Computed values

Pb₃SSn₃Te₅ (space group Pmmm), +1.5% strain along the [001] axis, no transverse cell relaxation
functional: r²SCAN
energy relative to the unstrained cell: 1.766 meV/atom
uniaxial stress, positive in tension: 1.167 GPa